First-principles data

r2SCAN run on LaYO3 (space group R-3), (11-20) facet finished: surface energy = 1.09 J/m2
r2SCAN+rVV10 run on TiMoCo2Ge2 (space group I-42d), (102) facet, non-spin-polarized finished: surface energy = 2.86 J/m2
r2SCAN run on CaCoBH (space group P4/nmm), (001) surface, another cut, no spin finished: surface energy = 1.60 J/m2
r2SCAN run on Ba3Fe4Pd2As6 (space group I4/mmm), (105) facet finished: surface energy = 0.72 J/m2
r2SCAN run on Cs2AgSb (space group Cmcm), (310) facet (remark: perhaps lowered by a distortion) finished: surface energy = 0.21 J/m2
r2SCAN+rVV10 run on ScHfMnCo3 (space group R3m), (12-32) facet finished: surface energy = 2.51 J/m2
r2SCAN run on LaMnCuGe2 (space group I-4m2), (104) facet finished: surface energy = 1.07 J/m2
r2SCAN run on NiTh4N4 (space group P4/nmm), (110) facet, non-spin-polarized finished: surface energy = 1.24 J/m2
PBEsol run on ZrNb3Mn4Sb4 (space group P-43m), (311) surface finished: surface energy = 1.85 J/m2
r2SCAN run on BeAl2O4 (space group Pnma), (210) facet finished: surface energy = 2.16 J/m2
r2SCAN+rVV10 run on HgSnAs2 (space group I-42d), (211) facet finished: surface energy = 0.58 J/m2
r2SCAN run on CrTa17N9 (space group P1), (1-10) facet finished: surface energy = 2.85 J/m2
r2SCAN run on Ti2MoC3 (space group Pnma), (102) facet finished: surface energy = 1.83 J/m2
PBEsol run on NiGa (space group P213), (201) facet, non-spin-polarized finished: surface energy = 1.83 J/m2
r2SCAN run on Mn4OsIr2Ga (space group Pmm2), (100) facet finished: surface energy = 2.06 J/m2
r2SCAN run on 4H-Ge (space group P63/mmc), (10-13) surface finished: surface energy = 1.17 J/m2 [expt.: Ge (Fd-3m): surface energy = 1.06 J/m² ({111} implied)]
r2SCAN run on K2Na3SiP3 (space group P21/c), (110) facet (remark: perhaps lowered by a distortion) finished: surface energy = 0.35 J/m2
r2SCAN run on Ni12Ga7GeAs4 (space group P1), (01-1) facet, non-spin-polarized finished: surface energy = 1.44 J/m2
r2SCAN run on V2Mo2C3 (space group C2/m), (31-1) facet finished: surface energy = 1.77 J/m2
r2SCAN run on Fe8Al (space group R-3), (11-23) facet finished: surface energy = 2.53 J/m2
r2SCAN+rVV10 run on Ag2HgGeTe4 (space group I-4), (110) facet finished: surface energy = 0.43 J/m2
r2SCAN run on Pt2Al3Si (space group P4/nmm), (101) facet finished: surface energy = 1.38 J/m2
r2SCAN+rVV10 run on K2Sn2Se3 (space group Pmmn), (010) facet finished: surface energy = 0.16 J/m2
r2SCAN run on MnIr3 (space group P63/mmc), (10-12) facet finished: surface energy = 2.61 J/m2
r2SCAN run on Sr-åkermanite (Sr2MgSi2O7) (space group P-421m), (101) surface finished: surface energy = 1.07 J/m2
r2SCAN run on Fe2TiSi (space group Fm-3m), (331) surface, no spin finished: surface energy = 3.34 J/m2
r2SCAN+rVV10 run on NaHgAs (space group P-62m), (10-12) facet finished: surface energy = 0.50 J/m2
r2SCAN run on NiCr2S4 (space group C2/m), (30-1) facet finished: surface energy = 0.73 J/m2
r2SCAN run on BaSrRuNbO6 (space group F-43m), (100) facet finished: surface energy = 1.25 J/m2
PBEsol run on Be2Nb2O7 (space group P-1), (01-1) facet finished: surface energy = 0.89 J/m2
r2SCAN run on Sc2Pd3PtGa2 (space group Pmc21), (001) surface finished: surface energy = 1.39 J/m2
r2SCAN run on MnCo2As (space group I-4), (130) facet finished: surface energy = 1.07 J/m2